Calculated properties

| Compound | System | Theory | Remark | Bulk modulus (Voigt–Reuss–Hill average) [GPa] | Hill shear modulus, GH [GPa] |
|---|---|---|---|---|---|
| cation-codoped polar orthorhombic Hf0.5Zr0.5O2 containing Sc (12.5% of cation sites) and Nb (12.5% of cation sites) | stress-free, Hf12Zr12Sc4Nb4O64 SQS supercell, one configuration | HSE06 | not checked against measurements | 187 | 106 |